Within HSE, ordered Ta1.5Nb1.5W2Mo2 (space group #65) is found to have a density of states within about 0.4 eV of the Fermi level of 0.532 states/eV per atom.
TiGd3O (space group #115) was studied in GGA-PBEsol (remark: doubtful), where its computed band gap equals 0.00 eV.
Mn2La2O5 (space group #55) was studied in GGA-PBEsol, where its net magnetic moment equals 0.80 μB per atom.
Within WC, 1:2 ordered perovskite barium magnesium tantalate (remark: doubtful: it includes the strain energy of another functional's geometry) is found to have a formation energy of -3.24 eV per atom.
Rn (space group #194) was studied in HSE06+D3, where its computed band gap equals 6.07 eV.
Mo7W5 (space group #10) (+1% (001) biaxial strain) was studied in GGA-PBEsol (remark: doubtful), where its refractive index at 589 nm equals 4.130.
ordered BeZnS0.5Te1.5 (space group #25) (at 1 gigapascals) was studied in GGA-PBEsol, where its volume equals 22.3 Å³ per atom.
Within HSE, Sn3Ru2La3 (space group #12) is found to have a computed band gap of 0.00 eV.
Within r²SCAN, ZnIr3V2 (space group #123) is found to have a volume of 13.8 Å³ per atom.
Within r²SCAN, a sheet of GeBiSbTe4 is found to have a computed smallest direct gap of 1.077 eV.
Within GGA-PBEsol, BiAlO3 (space group #12) (-2% (001) biaxial strain) is found to have a mean electron effective mass of 0.72 electron masses.
ordered Mg0.5Zn0.5Na2SiSe4 (space group #38) was studied in vdW-DF, where its computed band gap equals 1.31 eV.
Y2Ti2Rh3 (space group R-3m) (on the lattice of Y2Hf2Rh3) was studied in PBEsol+DMFT, where its largest lasting moment of a d shell in the paramagnet equals 0.121 μB, its largest instantaneous moment of a d shell equals 1.567 μB and its mass enhancement of the quasiparticles equals 1.096.
V3C2 (space group #63) was studied in GGA-PBEsol, where its elastic Debye temperature equals 840.6 K.
Within r2SCAN+rVV10, GeSc4STe6 (space group #164) is found to have a formation energy of -1.24 eV per atom.
Within MVS, Pt6TiNb (space group #123) is found to have a density of states within about 0.2 eV of the Fermi level of 1.136 states/eV per atom.